First-principles data

Q: What does r2SCAN+rVV10, from the optical spectrum give for ThGeTe [No. 139]?
A: The plasma energy of the free electrons is 3.37 eV.

Q: What does r2SCAN, from the optical spectrum give for the Hf-Nb-Tc compound Hf2NbTc3 [No. 123]?
A: The plasma energy of the free electrons is 6.45 eV.

Task: estimate the PBEsol, from the optical spectrum result for the Sc-In compound Sc7In3 [No. 71] (wavelength: 633, thickness: 10).
Answer: plasma energy of the free electrons 2.18 eV

Task: estimate the r2SCAN+rVV10, from the optical spectrum result for Y4Sb3Te [Pmmm].
Answer: plasma energy of the free electrons 3.55 eV

Task: estimate the r2SCAN, from the optical spectrum result for Mo2Y2Si2C [No. 12].
Answer: plasma energy of the free electrons 2.40 eV

Task: estimate the r2SCAN, from the optical spectrum result for CrB-type ScSi [No. 63].
Answer: plasma energy of the free electrons 4.00 eV

Task: estimate the r2SCAN, from the optical spectrum result for strontium palladium antimonide (SrPd2Sb2) [No. 129].
Answer: plasma energy of the free electrons 4.07 eV

Task: estimate the r2SCAN, from the optical spectrum result for the Co-Al compound Co2Al [No. 164].
Answer: plasma energy of the free electrons 5.82 eV